Computed values

Formula; System; Theory; Bonded Ru–O distance [Å]; Length of the shortest ruthenium–ruthenium bond [Å]; max. Ru-Ru bond distance [Å]; Ru–Hf bond length to the adsorbate [Å]
Ru(0001) slab with an ordered (2×2) overlayer of O adatoms in threefold hcp positions (¼ monolayer); "surface Ru atom (bonded to O and 9 Ru, and to Hf of the adsorbate; 1.3 Å below the adsorbate-free surface's top heavy atom) beside intact adsorbed Hf(OMe)4, coverage 0.99 × 10¹⁴ cm⁻²"; r2SCAN+rVV10; 2.08; 2.50; 2.82; 2.79